DFT results

| Compound | Case | Functional | Remark | Result |
|---|---|---|---|---|
| adsorbate-free Co (0001) facet | surface Co atom (bonded to 9 Co, and to 2 F of the adsorbate; 0.1 Å above the adsorbate-free surface's top heavy atom) beside reacted XeF2 (split into Xe (with no bond to the surface) and 2 × F (on Co)), coverage 1.19 per nm² | PBEsol ΔSCF on r2SCAN+rVV10 geometries | its lab check passed, but had no case like this; other products may be lower; about the mean of a spin-split line | Co 2p3/2 BE shift from the substrate signal -0.21 eV |
| solute Zn(OH)(H2O)2-OIn(OH)2(H2O) in liquid H2O | before any attack on the bond shown by the dash, its lowest tautomer has a proton moved | ωB97M-V/SMD//B3LYP-D4 | - | Zn(central)–O(leaving) Wiberg index 0.16; intrinsic atomic orbital (IAO) charge on the Zn center 1.56 e; intrinsic atomic orbital (IAO) charge of the departing oxygen -1.03 e; ε_HOMO -10.295 eV; lowest virtual orbital energy εL (possibly a diffuse state) 0.027 eV |